DFT results

Calculations on MoNbTe4 in Pm with r²SCAN+rVV10 yield a principal EFG component V_zz at the Nb site of -7.14 ×10²¹ V/m², an asymmetry parameter η of the Nb EFG tensor of 0.26, a magnitude of the Nb quadrupole coupling constant of 55.2 MHz, a highest Nb NQR frequency of 9.16 MHz, a principal EFG component V_zz at the Mo site of -6.62 ×10²¹ V/m² and an asymmetry parameter η of the Mo EFG tensor of 0.13.
With r²SCAN, we obtain for EuHg3 in P63/mmc a principal EFG component V_zz at the Eu site of 1.40 ×10²¹ V/m², an asymmetry parameter η of the Eu EFG tensor of 0.00, a magnitude of the Eu quadrupole coupling constant of 30.5 MHz and a highest Eu NQR frequency of 9.16 MHz.
Calculations on Al5Au3Ba2 in Ibam with r²SCAN yield a principal EFG component V_zz at the Ba site of 5.10 ×10²¹ V/m², an asymmetry parameter η of the Ba EFG tensor of 0.10, a magnitude of the Ba quadrupole coupling constant of 29.1 MHz and a highest Ba NQR frequency of 14.6 MHz.
With r²SCAN+rVV10, we obtain for C8H6Cl2LiN2O5 in P-1 a principal EFG component V_zz at the Li site of 0.127 ×10²¹ V/m², an asymmetry parameter η of the Li EFG tensor of 0.66, a magnitude of the Li quadrupole coupling constant of 0.123 MHz and a highest Li NQR frequency of 0.066 MHz.
With r²SCAN, we obtain for RhPd2Te2 in Ibam a principal EFG component V_zz at the Te site of 9.42 ×10²¹ V/m² and an asymmetry parameter η of the Te EFG tensor of 0.50.
Calculations on Sc5Ru4In in P4/mmm with r²SCAN yield a principal EFG component V_zz at the In site of -4.67 ×10²¹ V/m², an asymmetry parameter η of the In EFG tensor of 0.00, a magnitude of the In quadrupole coupling constant of 87.2 MHz and a highest In NQR frequency of 14.5 MHz.
Calculations on AcCrP2O8 in P-3 with r²SCAN+U yield a principal EFG component V_zz at the P site of -0.24 ×10²¹ V/m² and an asymmetry parameter η of the P EFG tensor of 0.00.
With r²SCAN, we obtain for In5TaZr6 in Cmmm a principal EFG component V_zz at the Ta site of -8.84 ×10²¹ V/m², an asymmetry parameter η of the Ta EFG tensor of 0.51, a magnitude of the Ta quadrupole coupling constant of 677 MHz and a highest Ta NQR frequency of 141 MHz.
Calculations on ScFeF6 in Fm-3m with r²SCAN+U yield a principal EFG component V_zz at the Fe site of 0.00 ×10²¹ V/m², a principal EFG component V_zz at the Sc site of 0.00 ×10²¹ V/m², a principal EFG component V_zz at the F site of 9.17 ×10²¹ V/m² and an asymmetry parameter η of the F EFG tensor of 0.00.
With r²SCAN, we obtain for Y5SiS5 in C2/m a principal EFG component V_zz at the Si site of 0.60 ×10²¹ V/m² and an asymmetry parameter η of the Si EFG tensor of 0.83.
Calculations on Ni6ZnIn in P4/mmm with r²SCAN yield a principal EFG component V_zz at the Zn site of -0.80 ×10²¹ V/m², an asymmetry parameter η of the Zn EFG tensor of 0.00, a magnitude of the Zn quadrupole coupling constant of 2.35 MHz, a highest Zn NQR frequency of 0.706 MHz, a principal EFG component V_zz at the In site of 2.53 ×10²¹ V/m² and an asymmetry parameter η of the In EFG tensor of 0.00.
With r²SCAN+rVV10, we obtain for Mg3SnBr8 in R-3m a principal EFG component V_zz at the Mg site of 0.36 ×10²¹ V/m², an asymmetry parameter η of the Mg EFG tensor of 0.99, a magnitude of the Mg quadrupole coupling constant of 1.74 MHz, a highest Mg NQR frequency of 0.461 MHz, a principal EFG component V_zz at the Sn site of 2.36 ×10²¹ V/m² and an asymmetry parameter η of the Sn EFG tensor of 0.00.
With r²SCAN, we obtain for TiHfSi in P-62m a principal EFG component V_zz at the Hf site of -6.32 ×10²¹ V/m², an asymmetry parameter η of the Hf EFG tensor of 0.84, a magnitude of the Hf quadrupole coupling constant of 515 MHz, a highest Hf NQR frequency of 102 MHz, a principal EFG component V_zz at the Ti site of 2.13 ×10²¹ V/m² and an asymmetry parameter η of the Ti EFG tensor of 0.86.
With r²SCAN+rVV10, we obtain for Pb3Te2At2 in C2/m a principal EFG component V_zz at the Te site of -6.93 ×10²¹ V/m², an asymmetry parameter η of the Te EFG tensor of 0.08, a principal EFG component V_zz at the At site of 28.3 ×10²¹ V/m² and an asymmetry parameter η of the At EFG tensor of 0.53.
Calculations on InPd3Nb12 in Pmmm with r²SCAN yield a principal EFG component V_zz at the In site of 0.74 ×10²¹ V/m², an asymmetry parameter η of the In EFG tensor of 0.78, a magnitude of the In quadrupole coupling constant of 13.8 MHz and a highest In NQR frequency of 2.18 MHz.
With r²SCAN+U, we obtain for CoMnWO6 in P-31c a principal EFG component V_zz at the Co site of 8.74 ×10²¹ V/m², an asymmetry parameter η of the Co EFG tensor of 0.00, a magnitude of the Co quadrupole coupling constant of 88.7 MHz, a highest Co NQR frequency of 19.0 MHz, a principal EFG component V_zz at the Mn site of -0.45 ×10²¹ V/m² and an asymmetry parameter η of the Mn EFG tensor of 0.00.
Calculations on RhMo2Ti5 in Pbam with r²SCAN yield a principal EFG component V_zz at the Mo site of 3.48 ×10²¹ V/m², an asymmetry parameter η of the Mo EFG tensor of 0.94, a magnitude of the Mo quadrupole coupling constant of 1.85 MHz, a highest Mo NQR frequency of 0.494 MHz, a principal EFG component V_zz at the Rh site of -2.44 ×10²¹ V/m² and an asymmetry parameter η of the Rh EFG tensor of 0.83.
With r²SCAN, we obtain for HfNpCe2N6 in P21/c a principal EFG component V_zz at the Hf site of 10.7 ×10²¹ V/m², an asymmetry parameter η of the Hf EFG tensor of 0.84, a magnitude of the Hf quadrupole coupling constant of 871 MHz and a highest Hf NQR frequency of 172 MHz.
With r²SCAN, we obtain for Ag2Pd5Sc in I4/mmm a principal EFG component V_zz at the Sc site of -0.03 ×10²¹ V/m², a principal EFG component V_zz at the Ag site of -1.35 ×10²¹ V/m² and an asymmetry parameter η of the Ag EFG tensor of 0.00.
Calculations on Ru3WTa6 in P21/m with r²SCAN yield a principal EFG component V_zz at the W site of 19.3 ×10²¹ V/m² and an asymmetry parameter η of the W EFG tensor of 0.15.
Calculations on Be2K2F7 in C2/m with r²SCAN yield a principal EFG component V_zz at the K site of 0.57 ×10²¹ V/m², an asymmetry parameter η of the K EFG tensor of 0.53, a magnitude of the K quadrupole coupling constant of 0.837 MHz, a highest K NQR frequency of 0.438 MHz, a principal EFG component V_zz at the Be site of -0.35 ×10²¹ V/m² and an asymmetry parameter η of the Be EFG tensor of 0.49.
With r²SCAN, we obtain for Ca2Pd2Cu in C2/c a principal EFG component V_zz at the Ca site of 2.35 ×10²¹ V/m², an asymmetry parameter η of the Ca EFG tensor of 0.52, a magnitude of the Ca quadrupole coupling constant of 2.31 MHz, a highest Ca NQR frequency of 0.482 MHz, a principal EFG component V_zz at the Pd site of -12.2 ×10²¹ V/m² and an asymmetry parameter η of the Pd EFG tensor of 0.98.
Calculations on UIBr2 in Cmcm with r²SCAN+rVV10 yield a principal EFG component V_zz at the I site of -20.8 ×10²¹ V/m², an asymmetry parameter η of the I EFG tensor of 0.42, a magnitude of the I quadrupole coupling constant of 346 MHz, a highest I NQR frequency of 101 MHz, a principal EFG component V_zz at the Br site of -8.44 ×10²¹ V/m² and an asymmetry parameter η of the Br EFG tensor of 0.56.
With r²SCAN+U, we obtain for V4MnMgO12 in P1 a principal EFG component V_zz at the Mg site of 0.63 ×10²¹ V/m², an asymmetry parameter η of the Mg EFG tensor of 0.47, a magnitude of the Mg quadrupole coupling constant of 3.02 MHz, a highest Mg NQR frequency of 0.870 MHz, a principal EFG component V_zz at the Mn site of 2.96 ×10²¹ V/m² and an asymmetry parameter η of the Mn EFG tensor of 0.78.